First-principles data

| crystal | symmetry | system | functional | remark | result |
|---|---|---|---|---|---|
| CaNiAl | - | (010) thin film, approximately 8 Å thick, indexed in the ordered unit cell, with Co on the outermost Ni sites | HSE06 | - | magnetic moment 0.26 μ_B/atom |
| VCoGe | Pnma | (100) surface, 6.0 Å film | r²SCAN | - | average nearest-neighbor distance 2.310 angstrom; geometric slab thickness excluding atomic radii 4.646 angstrom; smallest interatomic separation 2.276 angstrom |
| HfTiZrS3Se3 | R3, rhombohedral | - | r2SCAN+D3(BJ) | - | volume per atom 22.7 Å3/atom |
| Ba2Pt2In | C2/c | - | LDA | - | average DOS within approximately ±0.2 eV of the Fermi level 0.435 states/eV per atom |
| SrMgAg | P4/nmm, tetragonal | (100) surface plane, 4.5 Å thick | r2SCAN+SOC | doubtful | vacuum work function 2.49 eV |
| VHfTaC3 | I4mm, tetragonal | - | r2SCAN+D3(BJ) | - | average DOS within approximately ±0.2 eV of the Fermi level 0.466 states/eV per atom |
| SrMo17C18 | R3m, rhombohedral | - | r2SCAN-L | - | average DOS within approximately ±0.4 eV of the Fermi level 0.401 states/eV per atom |
| K3Ta2PbO9 | P-3m1, trigonal | - | r²SCAN | - | a 5.766 angstrom; unit cell dimension c 7.083 angstrom |
| VPt5Ni6 | Immm, orthorhombic | (001) surface plane, 16.9 Å thick | r²SCAN | - | surface energy 2.10 J m⁻² |
| YZnPS | - | As incorporated on the S sublattice in a sheet, 1 out of 8 | LDA | doubtful: the moment doesn't fit the electron count, so bands are partly filled on this k-mesh | total magnetization of the cell 0.778 μB; maximum local spin moment 0.185 μB |
| K2NaSbCl6 | R3, rhombohedral | neutral interstitial Cl, cell size N_atoms = 30 | LDA | doubtful: the run may have ended in a false, metastable or unconverged electronic or spin state | total magnetization of the cell 0.000 μB; maximum local spin moment 0.000 μB |
| Ta4FeCo | I422 | (100) surface, 6.0 Å film | HISS | - | vacuum work function 3.32 eV |